When ordered Mo$_{0.25}$W$_{0.75}$O$_{3}$ (space group No. 6) is calculated with PET-OMAD-S (machine-learned potential) (remark: doubtful: the cell and its end members may not have kept one structure), the mixing enthalpy with respect to Pbcm WO$_{3}$ and Pbcm MoO$_{3}$ is 2.066 meV per atom.

When orthorhombic Al₃GaInN₅ (space group Imm2) is calculated with BEEF-vdW, the ΔE$_{f}$ is -0.85 eV per atom.

We ran r2SCAN meta-GGA on BaMgTe$_{2}$ (space group No. 160) and found that its hole effective mass (harmonic mean over directions) is 0.321 mₑ.

We ran r2SCAN meta-GGA on Pb$_{5}$S$_{2}$Se$_{2}$Te (space group No. 160) (-1% [0001] uniaxial strain) and found that its strain-induced change in total energy is 0.447 meV per atom and its axial stress under uniaxial loading (tensile positive) is -0.481 GPa.

When TaAu$_{3}$Zn$_{2}$ (space group No. 123) is calculated with DFT (PBEsol), the ΔE$_{f}$ is -0.19 eV per atom.

When Ir7Rh2 (space group P-31m) is calculated with PBEsol+DMFT, the max. long-lived d moment (PM state) is 0.080 μ_B, the largest instantaneous d-shell magnetic moment is 1.282 μ_B and the quasiparticle mass enhancement 1/Z is 1.039.

When AgCu2SbTe4 (space group I-42m) (+1.5% biaxial strain in the (110) plane, other dimensions held) is calculated with PBEsol+D3, the DOS within ~0.2 eV of E$_{F}$ is 0.326 states/eV per atom.

When Y$_{2}$In$_{2}$GaN$_{5}$ (space group No. 166) (in the Sc$_{2}$In$_{2}$GaN$_{5}$ lattice) is calculated with r2SCAN meta-GGA, the ⟨d$_{NN}$⟩ is 2.238 Å and the average distance from the Y site to its 6 nearest neighbors is 2.299 Å.